Calculated properties

Compound  Space group  Method  Result
Mg₃CdS₄ (magnesium cadmium sulfide)  #31  HSEsol  calculated min. direct gap 3.81 eV; mass density 2.84 g/cc; energy relative to the most stable decomposition products 40 meV atom⁻¹
Mg2SnF6  P-31m  HSE06  calculated VBM–CBM gap 5.49 eV